Within RPBE-D3//r2SCAN+rVV10, WF6 on α-Al2O3(0001) chlorinated to 5.1 terminal Cl per nm², with 5.1 bridging OH per nm² (coverage 0.73 per nm², reacted: WF6Cl (with Cl from the surface, on Al)) (remark: not checked against measurements; other products may be lower) is found to have an energy of reactive adsorption from the gas phase, negative for exothermic adsorption of 0.08 eV. SiMe3(NHSiMe3) adsorbed on bare GaN(10-10) (coverage 0.55 per nm², reacted: split into Si2C5H16N (on Ga and N) and CH3 (on Ga), 1 Si-C bond opened) was studied in RPBE-D3//r2SCAN+rVV10 (remark: not checked against measurements; other products may be lower), where its energy of reactive adsorption from the gas phase, negative for exothermic adsorption equals -3.22 eV.